First-principles data

rev-vdW-DF2 predicts that atomic Br adsorbed on Mo(110) (remark: this method missed its lab check on binding energies) has a harmonic Gibbs free energy of adsorption at 10 Pa and 200 °C of -3.04 eV, a harmonic Gibbs free energy of adsorption at 10 Pa and 300 °C of -2.83 eV and a harmonic Gibbs free energy of adsorption at 10 Pa and 400 °C of -2.62 eV.

r²SCAN+rVV10//rev-vdW-DF2 gives CH₃NC(CH₃)NCH₂ on the (10-11) surface of ruthenium (remark: the same calculation in rev-vdW-DF2 missed its lab check on binding energies) a harmonic Gibbs free energy of adsorption at 10 Pa and 200 °C of -2.74 eV, a harmonic Gibbs free energy of adsorption at 10 Pa and 300 °C of -2.44 eV and a harmonic Gibbs free energy of adsorption at 10 Pa and 400 °C of -2.15 eV.

rev-vdW-DF2 predicts that Ti(CH3CH(CH3)O)4 adsorbed on Si-terminated C54-TiSi2(111) (remark: this method missed its lab check on binding energies) has a harmonic Gibbs free energy of adsorption at 10 Pa and 200 °C of -0.10 eV, a harmonic Gibbs free energy of adsorption at 10 Pa and 300 °C of 0.25 eV and a harmonic Gibbs free energy of adsorption at 10 Pa and 400 °C of 0.60 eV.

rev-vdW-DF2 gives SiH3OC(CH3)(CHC(CH3)(O)) adsorbed on Co/Si-terminated CoSi2(110) (remark: this method missed its lab check on binding energies; a lower, chelated state may have been missed; some starts fell apart, so it may be short-lived) a harmonic Gibbs free energy of adsorption at 10 Pa and 200 °C of -0.34 eV, a harmonic Gibbs free energy of adsorption at 10 Pa and 300 °C of -0.03 eV and a harmonic Gibbs free energy of adsorption at 10 Pa and 400 °C of 0.27 eV.